formula	symmetry	system	functional	remark	result
Co3AlFe2	P-3m1	-	DFT (PBE)	-	density of states within about 0.4 eV of the Fermi level 0.511 states/eV per atom; spin polarisation near the Fermi level -23.12 %; largest spin moment on one atom 2.744 μB
Ni2Cu3Al5	Cm	point defect Co_Ni (12-fold site), 16.7% Co substitution	optB88-vdW	-	density of states within about 0.4 eV of the Fermi level 0.320 states/eV per atom
SrZn3Cu2	P6/mmm	-	DFT (r2SCAN)	-	density of states within about 0.4 eV of the Fermi level 0.460 states/eV per atom; energy of mixing from SrCu5 and SrZn5 in the P6/mmm structure -20.70 meV/atom
Pb2ZrTaO6	P4/mmm	N substituting for O (next to 2 Ta), 16.7% N	SCAN	-	density of states within about 0.4 eV of the Fermi level 0.001 states/eV per atom
Ta3C2Si	P63/mmc	point defect B_C, 25% B substitution	PBE+SOC	-	density of states within about 0.4 eV of the Fermi level 0.384 states/eV per atom
(010)-oriented MnP-type palladium monogermanide surface	-	thickness t = 7.1 Å	DFT (r2SCAN)	-	density of states within about 0.4 eV of the Fermi level 0.412 states/eV per atom
MoRu5	P-6m2	Co substituting for Ru (site 3 of 3), 5% Co	DFT-LDA	-	density of states within about 0.4 eV of the Fermi level 0.919 states/eV per atom
TaNiSi	F-43m	-	revPBE	-	density of states within about 0.4 eV of the Fermi level 0.685 states/eV per atom
MgYLu	C2	-	DFT (PBEsol)	-	density of states within about 0.4 eV of the Fermi level 1.276 states/eV per atom; energy of mixing from MgY2 and MgLu2 in the R32 structure 9.066 meV/atom
InGaTe2	R-3m	point defect Ge_Ga, site fraction 1/7	DFT (PBE)	-	density of states within about 0.4 eV of the Fermi level 0.432 states/eV per atom
NbW3C4	Pm-3m	-	DFT-LDA	-	density of states within about 0.4 eV of the Fermi level 0.451 states/eV per atom; shear modulus (Hill average) 193.5 GPa; Young's modulus (Hill average) 497.6 GPa
PtSeTe	P-3m1	-	DFT (PBE)	-	density of states within about 0.4 eV of the Fermi level 0.388 states/eV per atom
Ta5NbN6	P-62m	-	DFT (PBEsol)	-	density of states within about 0.4 eV of the Fermi level 0.114 states/eV per atom
Co2NiSi6	P-3m1	point defect Fe_Co, 25% Fe substitution	SCAN	-	density of states within about 0.4 eV of the Fermi level 0.302 states/eV per atom
NaTiWO4	-	sheet	DFT (PBEsol)	-	density of states within about 0.4 eV of the Fermi level 0.402 states/eV per atom; largest spin moment on one atom 0.349 μB
SnSi2Ge3	P3m1	point defect Al_Sn, site fraction 1/4	DFT (PBEsol)	-	density of states within about 0.4 eV of the Fermi level 0.103 states/eV per atom
TaNbN2	Imm2	point defect C_N (next to 4 Nb and 2 Ta), site fraction 1/16	DFT (r2SCAN)	doubtful	density of states within about 0.4 eV of the Fermi level 0.149 states/eV per atom
Cu2Al3	P-3m1	point defect In_Cu, site fraction 1/12	rVV10	-	density of states within about 0.4 eV of the Fermi level 0.314 states/eV per atom
Ta2W3Mo2	Fmm2	point defect Nb_W (next to 4 Mo and 4 W), 16.7% Nb substitution	DFT (PBEsol)	-	density of states within about 0.4 eV of the Fermi level 0.559 states/eV per atom
Si3CGe2	P3m1	-	DFT (PBE)	-	density of states within about 0.4 eV of the Fermi level 0.137 states/eV per atom
TaSiC2	P63mc	-	DFT (r2SCAN)	-	density of states within about 0.4 eV of the Fermi level 0.232 states/eV per atom
Pd2Ga	Pnma	-	DFT (PBEsol)	-	density of states within about 0.4 eV of the Fermi level 0.378 states/eV per atom
Pt2SSe3	P3m1	-	SCAN	-	density of states within about 0.4 eV of the Fermi level 0.157 states/eV per atom
Ti3GeS4Se4	-	two-dimensional crystal	DFT-LDA	-	density of states within about 0.4 eV of the Fermi level 0.252 states/eV per atom
Ni6GeSi	P4/mmm	point defect V_Si[0], supercell of 32 atoms	DFT (PBE)	doubtful	density of states within about 0.4 eV of the Fermi level 0.782 states/eV per atom; spin polarisation near the Fermi level -21.31 %
Si8CGe7	Amm2	point defect Sb_Ge (site 2 of 4), 14.3% Sb substitution	DFT (r2SCAN)	-	density of states within about 0.4 eV of the Fermi level 0.144 states/eV per atom
TiTaAlC	P-3m1	point defect Nb_Ti, 25% Nb substitution	PW91	-	density of states within about 0.4 eV of the Fermi level 0.330 states/eV per atom
HfTaS3Se	P3m1	point defect Nb_Hf, site fraction 1/4	DFT-LDA	-	density of states within about 0.4 eV of the Fermi level 0.397 states/eV per atom
D03 Ta3W	-	-	DFT (PBEsol)	-	density of states within about 0.4 eV of the Fermi level 1.004 states/eV per atom; Drude plasma energy (mean over directions) 8.525 eV; resistivity times mean free path, ρλ (mean over directions) 4.905 10⁻¹⁶ Ω m²; energy of mixing from W and Ta in the Im-3m structure -42.86 meV/atom
Mg6CdIn	P4/mmm	-	DFT (PBE)	-	density of states within about 0.4 eV of the Fermi level 0.408 states/eV per atom
rock-salt ZrN	Fm-3m	B substituting for N, 25% B	DFT (PBEsol)	-	density of states within about 0.4 eV of the Fermi level 0.294 states/eV per atom
SnGe5	P3m1	point defect H_i[0], supercell of 24 atoms	DFT (PBE)	doubtful	density of states within about 0.4 eV of the Fermi level 0.151 states/eV per atom